* (010)-oriented Rb₂Au₂SeTe surface (Amm2), 10.5 Å film: DFT (r2SCAN) (remark: doubtful: the cells may differ in a second way, such as a distortion that only some of them made, so their differences needn't come from the stated change) electron affinity 2.3 eV
* SrZnGa intermetallic (Imm2), (100) surface plane, 9.2 Å film: HISS calculated E_g 0.0 eV
* (110)-oriented Ga₃PAs₂ surface (Cmc2₁), 11.6 Å film: PBEsol+D3(BJ) electron affinity 3.9 eV
* (100)-oriented Zn₃SSeTe surface (Imm2), 8.1 Å film: r2SCAN+D3(BJ) ionization energy 5.5 eV